Within PBEsol, the band of the O-C stretch of CH3 bonded to O (3 modes per cell) at the reacting site after the step N-H* + Hf(OMe)4 → N-Hf(OMe)3* + MeOH on β-Si3N4(0001) with 6.0 NH2/nm² and 6.0 NH/nm² (A_cell = 1.5 nm²) (remark: not checked against measurements; the product may have lower forms; rough, from few k-points) is found to have an infrared intensity (per cell, summed over both in-plane directions) of 330 km/mol. The band of the torsion of OH bonded to Si (mixed with the bend of HfH bonded to five C, N and O; the lower in wavenumber of 2 such; one mode per cell) at the reacting site after the step O-Hf(C5H5)(NMe2)2* → O-HfH(C5H5)(NMe2)* + MeN=CH2 (earlier: HfCp(NMe2)3 binds at O-H and loses NMe2 as HNMe2) on hydroxylated α-cristobalite SiO2(101) (single silanols, 4.9 OH/nm²) (A_cell = 1.6 nm²) was studied in r2SCAN+rVV10 (remark: not checked against measurements; the product may have lower forms; less sure, as it couples to atoms that were held), where its infrared intensity (per cell, field normal to the surface) equals 15 km/mol. The band of the umbrella of CH3 bonded to Si (3 modes per cell) at the reacting site after the step O-H* + SiMe3(NMe2) → O-SiMe3* + HNMe2 on HfO2(001) (monoclinic, hydroxylated, 7.6 bridging OH/nm²) (A_cell = 1.1 nm²) was studied in PBEsol (remark: not checked against measurements; the product may have lower forms; rough, from few k-points), where its infrared intensity (per cell, summed over both in-plane directions) equals 98 km/mol. Within rev-vdW-DF2, the band of the In-F stretch of F bonded to In (one mode per cell) on fluorinated bixbyite In2O3(111), with 10.1 F per nm² (A_cell = 1.8 nm²) (remark: not checked against measurements; one of several forms of this termination) is found to have an infrared intensity (per cell, field normal to the surface) of 23 km/mol. The band of the torsion of CH3 bonded to N (mixed with the skeletal bend at N bonded to two C, Hf and Ru; rock of CH3 bonded to N; the higher in wavenumber of 2 such; one mode per cell) at the reacting site after the step Hf(NMe2)4 → Hf(NMe2)3* + NMe2* on pristine Ru(0001) slab (A_cell = 1.0 nm²) was studied in r2SCAN+rVV10 (remark: not checked against measurements; the product may have lower forms), where its infrared intensity (per cell, field normal to the surface) equals 1.1 km/mol. Within PBEsol, the band of the scissor of SiH2 bonded to Cl and Si (one mode per cell) at the reacting site after the step SiH2Cl2(g) → SiH2Cl* + Cl* (at the two atoms of one dimer (bare Si and bare Si)) on Si(001)-2×1 with adsorbed H on all spectator sites (A_cell = 2.4 nm²) (remark: not checked against measurements; the product may have lower forms; rough, from few k-points) is found to have an infrared intensity (per cell, summed over both in-plane directions) of 120 km/mol. Within rev-vdW-DF2, the band of the bend of OH bonded to two Al (one mode per cell) at the reacting site after the step O-MoF5* + H2O → O-MoF4(OH)* + HF (earlier: MoF6 binds at O-H and loses F as HF) on hydroxylated α-Al2O3(0001), with 15.3 bridging OH per nm² (1.4 nm² cell) (remark: not checked against measurements; the product may have lower forms; less sure, as it couples to atoms that were held) is found to have an infrared intensity (per cell, field normal to the surface) of 4.0 km/mol. The band of the symmetric N-C stretch of CH3 bonded to N (mixed with the rock of CH3 bonded to N; 3 modes per cell) at the reacting site after the step O-H* + Hf(NMe2)4 → O-Hf(NMe2)3* + HNMe2 on Ge(100)-(2×1), with one OH and one H on each dimer, and every OH on the same side of the row (1.3 nm² cell) was studied in PBEsol (remark: not checked against measurements; the product may have lower forms), where its infrared intensity (per cell, field normal to the surface) equals 7.9 km/mol. Within PBEsol, the band of the bend of NH bonded to three Al (12 modes per cell) on AlN(10-10), with one F on each top Al and one H on each top N (0.9 nm² cell) (remark: not checked against measurements; rough, from few k-points) is found to have an infrared intensity (per cell, summed over both in-plane directions) of 2400 km/mol. Within r2SCAN+rVV10, the band of the up-and-down vibration of H bonded to three Cu (one mode per cell) at the reacting site after the step aniline → NHPh* + H* (aniline dissociates at a bond to H) on pristine Cu(111) slab (A_cell = 0.9 nm²) (remark: not checked against measurements; the product may have lower forms) is found to have an infrared intensity (per cell, field normal to the surface) of 0.8 km/mol. The band of the Si-O stretch of O bonded to three Mg and Si (one mode per cell) at the reacting site after the step O-H* + SiMe3(NMe2) → O-SiMe3* + HNMe2 on hydroxylated MgO(111), with 13.1 bridging OH per nm² (0.9 nm² cell) was studied in PBEsol (remark: not checked against measurements; the product may have lower forms), where its infrared intensity (per cell, field normal to the surface) equals 130 km/mol. Within rev-vdW-DF2, the band of the S-H stretch of SH2 bonded to Zn (the 6th highest in wavenumber of 6 such; one mode per cell) on zinc-blende ZnS(110), with one H2S for each top Zn, a third of them split into SH and H (1.2 nm² cell) (remark: not checked against measurements) is found to have an infrared intensity (per cell, field normal to the surface) of 0.1 km/mol.